Within PBEsol on HSE06 geometries, an interstitial boron atom (B_i) in m-HfO2 (charge 0, spin 1/2, about C1 symmetry, nucleus: Hf with 7 O at 2.04 to 2.23 Å, 2.97 Å from the atom with the most spin) (remark: this charge is never the stable one) is found to have a net spin on the atom (in its Voronoi cell) of 0.021 electrons.
the 5-cation-layer CeO2(100) slab (fluorite, Fm-3m) in vacuum (no adsorbates) was studied in r²SCAN on r²SCAN+rVV10 geometries (remark: not checked against measurements), where its surface energy (mean of both faces) equals 1.7 J/m², its energy relative to the bulk cubic (fluorite, Fm-3m) phase equals 611.5 meV per cation and its magnitude of the difference between its faces' vacuum levels equals 0.01 eV.
the wet chemical oxidation of the Si-Si bond in silicon (cluster model SiH2(OH)-Si(OH)3) by aqueous HO2⁻ (extra explicit H2O: 3, etchant: 1 mol/L, reaction type: multistep oxidation) was studied in B3LYP-D4/C-PCM (remark: this method missed its lab check), where its Gibbs energy rise at 25 °C (between the two points that set ωB97M-V's barrier) equals 48.3 kJ/mol.
the dissociation step *RhH(PF3)4 → *RhH(PF3)3 + *PF3 on P/Rh(111) with 5.1 P atoms per nm² already on the surface (in-plane cell area 1.57 nm²) was studied in harmonic transition-state theory on r²SCAN+rVV10//rev-vdW-DF2 (remark: the same calculation in rev-vdW-DF2 missed its lab check on clean surfaces' barriers; the surface itself rearranges; the slab's lower magnetic state isn't used), where its log10 of the backward rate constant in s⁻¹ (300 °C, per site at unit coverages) equals -13.4.
the reaction H2O* → OH* + H* on Al-terminated Al3Ta(110) was studied in rev-vdW-DF2 (remark: this method missed its lab check), where its activation barrier from the adsorbed reactant equals 0.52 eV and its energy of the transition state relative to the gas-phase reactant equals -0.03 eV.
the reaction Mo((CH3)3CN)2Cl2* + B* → Mo((CH3)3CN)2Cl* + BCl* on Mo(110) was studied in r²SCAN+rVV10//rev-vdW-DF2 (remark: the same calculation in rev-vdW-DF2 missed its lab check; the barrier may be far too high, as the path may not begin at the reactant's lowest pose), where its activation barrier from the separately adsorbed reactants equals 1.09 eV.
gaseous NbO2F (name: fluorodioxoniobium) was studied in ωB97M-V//ωB97X-D3(BJ), where its O 2p share of the orbital emptied by vertical ionization equals 98 % and its root-mean-square radius of the orbital emptied by vertical ionization equals 1.6 Å.
Within HSE06 on r²SCAN geometries, an O atom (bonded to 2 Ga and 1 Zn; 3.91 Å from the defect) at an O vacancy (charge 0; the missing O was bonded to 1 In and 2 Ga; nearest metals Ga at 1.3 Å, Ga at 1.6 Å, In at 2.2 Å, In at 3.4 Å and Ga at 3.4 Å) in a-In–Ga–Zn–O with cation ratio In:Ga:Zn = 1:4:1 (remark: such values missed their lab check; a learned potential made the glass; the sign means little, as η is near 1) is found to have a quadrupole coupling C_Q of ¹⁷O of 3.94 MHz.
Within r²SCAN+rVV10, the band of the Al-F stretch of F bonded to two Al (mixed with the skeletal bend at Al bonded to three F and three O; motion of the slab's own bonds; 20 modes per cell) on fluorinated α-Al2O3(0001), with 15.3 bridging F per nm² (in-plane cell area of 1.4 nm²) (remark: such values missed their lab check in r2SCAN+rVV10) is found to have a harmonic wavenumber of the band's lowest mode of 641 cm-1 and a harmonic wavenumber of the band's highest mode of 710 cm-1.
Within HSE06-D3(BJ)//r²SCAN+rVV10, tricarbonyl(1,3-cyclohexadiene)ruthenium adsorbed on a full inhibitor layer of trimethoxy(propyl)silane (bound by Si(nPr)(OMe)3 + H* → SiC5H13O2* + CH4O; 2.8 per nm²), less one molecule per cell, on amorphous SiO2 surface bearing 4.1 OH groups per nm² (A = 1.45 nm² per cell) (remark: not checked against measurements; one patch of a glass that a learned potential made; the slab has a lower form) is found to have a molecular adsorption energy (negative if bound) of -0.76 eV.
Na_i in amorphous TiSi2O6 (Fermi level at the middle of the band gap) was studied in DD-PBE0 on r²SCAN geometries (remark: not checked against measurements; a learned potential made the glass), where its most stable charge state equals 1 e.
Within r²SCAN on r²SCAN+rVV10 geometries, a surface Ti atom (bonded to H and 8 Si; level with the adsorbate-free surface's top heavy atom) beside adsorbed atomic H on pristine C54 TiSi2(001) (surface concentration Γ = 0.64 nm⁻²) (remark: the thin slab distorts; the surface is metastable, as it has a lower form) is found to have a Bader charge of Ti (ground state) of 1.25 e and a Bader charge of Ti (with the core hole, counting its charge) of 0.85 e.
Within scalar-relativistic r²SCAN, the Re + Au system (two neutral atoms in free space) (lowest-energy state found, with respect to the isolated atoms) (remark: not checked against measurements; lacks spin-orbit coupling, which matters here) is found to have an interaction energy (1.1 Å apart) of 197.1 eV, an interaction energy (1.2 Å apart) of 123.7 eV, an interaction energy (1.3 Å apart) of 78.20 eV, an interaction energy (1.4 Å apart) of 49.79 eV, an interaction energy (1.5 Å apart) of 31.69 eV and an interaction energy (1.6 Å apart) of 19.65 eV.
Within r²SCAN on r²SCAN+rVV10 geometries, reacted Sn(NMe2)4 (split into C6H18N3Sn (on Ir) and C2H6N (on Ir)) on bare Ir(111) (coverage 0.98 per nm²) (remark: other products may be lower) is found to have a work function with the adsorbate of 3.48 eV.
The reaction [C2H3O2]* + MoF6 → F* + [C2H3O2]MoF5* at a full inhibitor layer of acetic acid (bound by AcOH → C2H3O2* + ½ H2; 7.4 per nm²) on clean W(110) surface (lateral cell area 1.48 nm², under 10 Pa of gas) was studied in transition-state theory on r²SCAN+rVV10 (remark: not checked against measurements; each molecule is taken to wait as the bound ion; with estimated vibrations), where its log10 of the reverse rate constant in s⁻¹ (400 °C) equals -4.6 and its log10 of the reaction probability per collision (400 °C) equals -15.5.
An In atom (bonded to 6 O; 3.40 Å from the defect) at an O vacancy holding one H (charge +1; as H on metal; the missing O was bonded to 2 Ga and 1 Zn; nearest metals Ga at 1.8 Å, Ga at 2.0 Å, Zn at 2.7 Å, Zn at 2.9 Å and Zn at 3.2 Å) in amorphous InGaZnO4 quenched at 3 K/ps was studied in LAK on r²SCAN geometries (remark: such values missed their lab check, which had only other elements; a learned potential made the glass), where its quadrupole coupling C_Q of ¹¹⁵In equals -135 MHz.